Simulation summary

crystal; space group; case; functional; remark; result; lab value
WMoN2; Cc, #9; (001) biaxial strain, ε = -3%; DFT (r2SCAN); -; "D(E) averaged from about 0.4 eV below to about 0.4 eV above E_F 0.376 states/eV per atom; avg. in-plane stress (+ = tension) -17.73 GPa"; -
HfZr2N3; P-3m1, #164; -; DFT (PBE); -; D(E) averaged from about 0.4 eV below to about 0.4 eV above E_F 0.261 states/eV per atom; -
Ni8In3Bi; P-6m2; -; DFT (r2SCAN); -; D(E) averaged from about 0.4 eV below to about 0.4 eV above E_F 0.670 states/eV per atom; -
Ba3Ru2O7; I4/mmm; -; DFT (PBE); -; "D(E) averaged from about 0.4 eV below to about 0.4 eV above E_F 0.410 states/eV per atom; spin polarization near the Fermi level -25.33 %; maximum site-projected spin moment 1.131 μB"; -
AuVTe2; P-3m1, #164; -; DFT-LDA; not the ground state; "D(E) averaged from about 0.4 eV below to about 0.4 eV above E_F 0.894 states/eV per atom; maximum site-projected spin moment 2.063 μB"; -
TaSiC2; P3m1; -; DFT-LDA; -; D(E) averaged from about 0.4 eV below to about 0.4 eV above E_F 0.305 states/eV per atom; -
Ta4WTi2C7; Cm; -0.8% biaxial strain in the (001) plane; DFT-LDA; doubtful: the average over energy may be far from the value at the Fermi level itself, and can even change the other way; D(E) averaged from about 0.4 eV below to about 0.4 eV above E_F 0.315 states/eV per atom; -
CoPd3Si8; Cmmm, #65; cell parameters taken from CoNi3Si8; DFT (PBEsol); -; D(E) averaged from about 0.4 eV below to about 0.4 eV above E_F 0.152 states/eV per atom; -
TiV2NbO8; Pmmm, #47; +0.8% strain applied along the [100] axis; DFT-LDA; -; "D(E) averaged from about 0.4 eV below to about 0.4 eV above E_F 0.524 states/eV per atom; spin polarization near the Fermi level 72.62 %; maximum site-projected spin moment 1.243 μB"; -
HfMo2N3; P63/mmc, #194; (11-20) biaxial strain, ε = +2%; DFT (PBEsol); -; "D(E) averaged from about 0.4 eV below to about 0.4 eV above E_F 0.345 states/eV per atom; E(ε) − E(0) 17.43 meV per atom; avg. in-plane stress (+ = tension) 13.57 GPa"; -
W5GeSi9; Imm2, #44; -1.2% strain applied along the [010] axis; DFT (PBE); -; D(E) averaged from about 0.4 eV below to about 0.4 eV above E_F 0.145 states/eV per atom; -
TaNbN2; Cm, #8; -3% (010) biaxial strain, out-of-plane dimension fixed; DFT (PBE); -; D(E) averaged from about 0.4 eV below to about 0.4 eV above E_F 0.478 states/eV per atom; -
cubic perovskite SrCoO3; Pm-3m; spins alternating (001) planes; AM05; -; "D(E) averaged from about 0.4 eV below to about 0.4 eV above E_F 0.770 states/eV per atom; maximum site-projected spin moment 1.827 μB"; SrCoO3 (cubic perovskite, Pm-3m): ordered moment 2.5 μB (single crystal, for Co, high-pressure synthesis)
Pb3C2Ge; Cmc21, #36; P = 4 GPa; TPSS; -; D(E) averaged from about 0.4 eV below to about 0.4 eV above E_F 0.335 states/eV per atom; -
Si3C2Ge; P3m1, #156; P = 2 GPa; rev-vdW-DF2; doubtful: the average over energy may be far from the value at the Fermi level itself, and can even change the other way; D(E) averaged from about 0.4 eV below to about 0.4 eV above E_F 0.217 states/eV per atom; -
MnB2; P6/mmm, #191; (0001) biaxial strain, ε = -3%; DFT (PBEsol); -; "D(E) averaged from about 0.4 eV below to about 0.4 eV above E_F 0.280 states/eV per atom; maximum site-projected spin moment 2.017 μB; E(ε) − E(0) 26.83 meV per atom; avg. in-plane stress (+ = tension) -19.69 GPa"; unstrained MnB2 (P6/mmm): ordered moment 2.6 μB (for Mn, 77 K)
Al3B5N4P4; Cm, #8; -4.5% strain applied along the [100] axis; LAK; -; D(E) averaged from about 0.4 eV below to about 0.4 eV above E_F 0.121 states/eV per atom; -
PdFe2; C2/m, #12; -; DFT (PBEsol); not the ground state; "D(E) averaged from about 0.4 eV below to about 0.4 eV above E_F 1.152 states/eV per atom; maximum site-projected spin moment 2.208 μB"; -
MoIrSiGe; Pmm2, #25; P = 3 GPa; DFT (PBE); -; D(E) averaged from about 0.4 eV below to about 0.4 eV above E_F 0.553 states/eV per atom; -
Fe3Co4PtPd4; Pmm2, #25; -2.25% (010) biaxial strain, out-of-plane dimension fixed; vdW-DF2; -; "D(E) averaged from about 0.4 eV below to about 0.4 eV above E_F 0.765 states/eV per atom; spin polarization near the Fermi level -55.77 %; maximum site-projected spin moment 2.879 μB"; -
In2CO; R-3m; -; DFT (PBE); doubtful; D(E) averaged from about 0.4 eV below to about 0.4 eV above E_F 0.174 states/eV per atom; -
Mo2SeTe3; P21/m; +2.25% shear strain between [001] and [010]; r²SCAN+D3(BJ); -; "D(E) averaged from about 0.4 eV below to about 0.4 eV above E_F 0.290 states/eV per atom; E(ε) − E(0) 0.717 meV per atom; shear stress τ 0.416 GPa"; -
AgSe; Fm-3m, #225; -; DFT (PBE); doubtful; D(E) averaged from about 0.4 eV below to about 0.4 eV above E_F 0.472 states/eV per atom; -
Mn2OS; R-3m; spins alternating (10-10) planes; LDA (VWN); -; "D(E) averaged from about 0.4 eV below to about 0.4 eV above E_F 0.631 states/eV per atom; maximum site-projected spin moment 3.757 μB"; -
CoCu5Sn6; R-3, #148; (0001) biaxial strain, ε = +1.5%; DFT (PBE); -; "D(E) averaged from about 0.4 eV below to about 0.4 eV above E_F 0.486 states/eV per atom; E(ε) − E(0) 3.327 meV per atom; avg. in-plane stress (+ = tension) 2.174 GPa"; -
CoAg2Al3; P3m1, #156; non-spin-polarized; WC; -; D(E) averaged from about 0.4 eV below to about 0.4 eV above E_F 0.588 states/eV per atom; -
Ti2GeSi3; C222; +0.75% uniaxial strain along [001]; DFT (r2SCAN); doubtful: the average over energy may be far from the value at the Fermi level itself, and can even change the other way; D(E) averaged from about 0.4 eV below to about 0.4 eV above E_F 0.341 states/eV per atom; -
Mo3P; I-42m; -; SCAN; -; D(E) averaged from about 0.4 eV below to about 0.4 eV above E_F 0.641 states/eV per atom; -
NbW2MoS8; P3m1, #156; -; GFN1-xTB (tight binding); -; D(E) averaged from about 0.4 eV below to about 0.4 eV above E_F 0.253 states/eV per atom; -
delta-MoN; P63mc; +3% uniaxial strain along [0001], other dimensions held; DFT (PBEsol); -; "D(E) averaged from about 0.4 eV below to about 0.4 eV above E_F 0.438 states/eV per atom; E(ε) − E(0) 20.65 meV per atom; σ (uniaxial, tension positive) 21.56 GPa"; -
Mo6NiS8; R-3; at 8 GPa; DFT (PBEsol); -; "D(E) averaged from about 0.4 eV below to about 0.4 eV above E_F 0.591 states/eV per atom; maximum site-projected spin moment 0.000 μB"; -
Pd2TeSe3; P21, #4; +1% strain applied along the [001] axis; DFT (PBE); -; D(E) averaged from about 0.4 eV below to about 0.4 eV above E_F 0.563 states/eV per atom; -